pristine Ru(0001), reaction Ru(tmm)(CO)3 → C7H5O3Ru* + H* (by C-H scission; Ru(tmm)(CO)3 = tricarbonyl(trimethylenemethane)ruthenium) at a full inhibitor layer of acetylacetone (enol) (bound by Hacac → C5H7O2* + ½ H2; 2.5 per nm²), less one molecule per cell,, 1.57 nm² surface unit cell, gas-phase pressure of 10 Pa / transition-state theory on r²SCAN+rVV10 (remark: not checked against measurements; from a constrained structure, not a true saddle; the rate leaves out the wait in a deeper state, so may be far too fast; the top may be a constrained point on the way into the layer; with estimated vibrations) / lg(r_net / s⁻¹) per site, competing pathways excluded, T = 150 °C: 4.2 / lg(r_net / s⁻¹) per site, competing pathways excluded, T = 250 °C: 4.2 / lg(r_net / s⁻¹) per site, competing pathways excluded, T = 350 °C: 4.0
(101)-oriented α-cristobalite SiO₂ capped with 4.9 OCH₃ per nm² of surface, reaction OMe* + BuSH → SBu* + MeOH (BuSH = butanethiol), 1.63 nm² surface unit cell, gas-phase pressure of 10 Pa / transition-state theory on HSE06-D3(BJ)//r²SCAN+rVV10 (remark: r2SCAN+rVV10 missed its lab check on sticking probabilities) / lg(r_net / s⁻¹) per site, competing pathways excluded, T = 150 °C: -19.9 / lg(r_net / s⁻¹) per site, competing pathways excluded, T = 250 °C: -16.4 / lg(r_net / s⁻¹) per site, competing pathways excluded, T = 350 °C: -14.0 / lg(r_net / s⁻¹) per site, competing pathways excluded, T = 450 °C: -12.3
clean TiN(100) surface, reaction GaMe3 → C3H8Ga* + H* (by C-H scission, on the surface's metal atoms; GaMe3 = trimethylgallium), 1.16 nm² surface unit cell, gas-phase pressure of 10 Pa / transition-state theory on optB88-vdW//r²SCAN+rVV10 (remark: r2SCAN+rVV10 missed its lab check on sticking probabilities; assumes that the H is carried off) / lg(r_net / s⁻¹) per site, competing pathways excluded, T = 150 °C: -7.5 / lg(r_net / s⁻¹) per site, competing pathways excluded, T = 250 °C: -6.2 / lg(r_net / s⁻¹) per site, competing pathways excluded, T = 350 °C: -5.5 / lg(r_net / s⁻¹) per site, competing pathways excluded, T = 450 °C: -5.0
a-HfO₂ (6.7 OH/nm²), reaction [C4H9S]* + HfCl4 → Cl* + [C4H9S]HfCl3 at a full inhibitor layer of butanethiol (bound by BuSH + OH* → C4H9S* + H2O; 3.3 per nm²), 1.19 nm² surface unit cell, gas-phase pressure of 10 Pa / transition-state theory on r²SCAN+rVV10 (remark: not checked against measurements; from a constrained structure, not a true saddle; one patch of a glass that a learned potential made; the products lie above the transition state; with estimated vibrations) / lg(r_net / s⁻¹) per site, competing pathways excluded, T = 150 °C: -0.9 / lg(r_net / s⁻¹) per site, competing pathways excluded, T = 250 °C: 1.9 / lg(r_net / s⁻¹) per site, competing pathways excluded, T = 350 °C: 1.8
amorphous Si3N4 with 4.3 NH2 and 4.3 NH per nm², carrying the product of N-H* + Ru(C6H6)(chd) → N-Ru(C6H6)(chd·H)*, reaction Ru(C6H6)(chd·H)* + H2 → RuH(C6H6)* + chd·H2, 1.16 nm² surface unit cell, gas-phase pressure of 10 Pa / transition-state theory on optB88-vdW//r²SCAN+rVV10 (remark: not checked against measurements; a lower path may exist; a spin crossing wasn't calculated; its edge-sharing tetrahedra may be unusually reactive; one patch of a glass that a learned potential made; other bonds change too; the precursor's own reaction is doubtful; the product can fall back, so it assumes a further step that takes 1 s; the slab has a lower form; with estimated vibrations) / lg(r_net / s⁻¹) per site, competing pathways excluded, T = 150 °C: -6.1 / lg(r_net / s⁻¹) per site, competing pathways excluded, T = 250 °C: -7.0 / lg(r_net / s⁻¹) per site, competing pathways excluded, T = 350 °C: -6.7 / lg(r_net / s⁻¹) per site, competing pathways excluded, T = 450 °C: -4.8
pristine W(110), reaction [C2H5O]* + Mo(NtBu)2(NMe2)2 → NMe2* + [C2H5O]Mo(NtBu)2(NMe2) (Mo(NtBu)2(NMe2)2 = bis(tert-butylimido)bis(dimethylamido)molybdenum) at a full inhibitor layer of ethanol (bound by EtOH → C2H5O* + ½ H2; 6.7 per nm²), 1.48 nm² surface unit cell, gas-phase pressure of 10 Pa / transition-state theory on rev-vdW-DF2//r²SCAN+rVV10 (remark: not checked against measurements; a higher saddle may lie on the way; an inhibitor lifts off the surface, over an unknown barrier; from a constrained structure, not a true saddle; the separated products may be too high; with estimated vibrations) / lg(r_net / s⁻¹) per site, competing pathways excluded, T = 150 °C: -31.9 / lg(r_net / s⁻¹) per site, competing pathways excluded, T = 250 °C: -27.1 / lg(r_net / s⁻¹) per site, competing pathways excluded, T = 350 °C: -23.7
a-Al₂O₃ (7.2 OH/nm²), reaction [C2H5O]* + MoCl5 → Cl* + [C2H5O]MoCl4 at a full inhibitor layer of ethanol (bound by EtOH + OH* → C2H5O* + H2O; 5.4 per nm²), less one molecule per cell,, 1.11 nm² surface unit cell, gas-phase pressure of 10 Pa / transition-state theory on HSE06-D3(BJ)//r²SCAN+rVV10 (remark: not checked against measurements; in the adsorbed product the ligand only bridges to the surface; no saddle was found; one patch of a glass that a learned potential made; the products lie above the transition state; the slab has a lower form; with estimated vibrations) / lg(r_net / s⁻¹) per site, competing pathways excluded, T = 250 °C: 3.9 / lg(r_net / s⁻¹) per site, competing pathways excluded, T = 400 °C: 3.6 / lg(r_net / s⁻¹) per site, competing pathways excluded, T = 550 °C: 2.8
a-TiO₂ (4.1 OH/nm²), reaction [C2H5O]* + MoCl5 → Cl* + [C2H5O]MoCl4 at a full inhibitor layer of ethanol (bound by EtOH + OH* → C2H5O* + H2O; 4.1 per nm²), less one molecule per cell,, 1.46 nm² surface unit cell, gas-phase pressure of 10 Pa / transition-state theory on rev-vdW-DF2//r²SCAN+rVV10 (remark: not checked against measurements; from a constrained structure, not a true saddle; one patch of a glass that a learned potential made; the adsorbed product is only the whole precursor, with a bridging ligand; the products lie above the transition state; with estimated vibrations) / lg(r_net / s⁻¹) per site, competing pathways excluded, T = 250 °C: 4.1 / lg(r_net / s⁻¹) per site, competing pathways excluded, T = 400 °C: 3.7 / lg(r_net / s⁻¹) per site, competing pathways excluded, T = 550 °C: 3.0
a-Ta₂O₅ (4.7 OH/nm²), reaction [C6H6N]* + MoO2Cl2 → Cl* + [C6H6N]MoO2Cl at a full inhibitor layer of aniline (bound by aniline + OH* → C6H6N* + H2O; 3.9 per nm²), less one molecule per cell,, 1.27 nm² surface unit cell, gas-phase pressure of 10 Pa / transition-state theory on rev-vdW-DF2//r²SCAN+rVV10 (remark: not checked against measurements; in the adsorbed product the ligand only bridges to the surface; one patch of a glass that a learned potential made; the slab has a lower form; with estimated vibrations) / lg(r_net / s⁻¹) per site, competing pathways excluded, T = 250 °C: -3.1 / lg(r_net / s⁻¹) per site, competing pathways excluded, T = 400 °C: -2.6 / lg(r_net / s⁻¹) per site, competing pathways excluded, T = 550 °C: -2.3
pristine Cu(111), reaction [CH3S]* + Ru(tmm)(CO)3 → [CH3S]Ru(tmm)(CO)2* + CO (Ru(tmm)(CO)3 = tricarbonyl(trimethylenemethane)ruthenium) at a full inhibitor layer of methanethiol (bound by MeSH → CH3S* + ½ H2; 6.1 per nm²), less one molecule per cell,, 1.48 nm² surface unit cell, gas-phase pressure of 10 Pa / transition-state theory on r²SCAN+rVV10 (remark: not checked against measurements; an unconfirmed saddle; the separated products may be too high; with estimated vibrations) / lg(r_net / s⁻¹) per site, competing pathways excluded, T = 150 °C: -10.3 / lg(r_net / s⁻¹) per site, competing pathways excluded, T = 250 °C: -8.4 / lg(r_net / s⁻¹) per site, competing pathways excluded, T = 350 °C: -7.2
pristine Mo(110), reaction [C4H9S]* + MoCp2H2 → H* + [C4H9S]MoH(C5H5)2 (MoCp2H2 = bis(cyclopentadienyl)dihydridomolybdenum) at a full inhibitor layer of butanethiol (bound by BuSH → C4H9S* + ½ H2; 5.9 per nm²), 1.54 nm² surface unit cell, gas-phase pressure of 10 Pa / transition-state theory on r²SCAN+rVV10 (remark: not checked against measurements; a higher saddle may lie on the way; from a constrained structure, not a true saddle; other bonds change too; the top may be a constrained point on the way into the layer; with estimated vibrations) / lg(r_net / s⁻¹) per site, competing pathways excluded, T = 150 °C: -57.1 / lg(r_net / s⁻¹) per site, competing pathways excluded, T = 250 °C: -46.4 / lg(r_net / s⁻¹) per site, competing pathways excluded, T = 350 °C: -39.1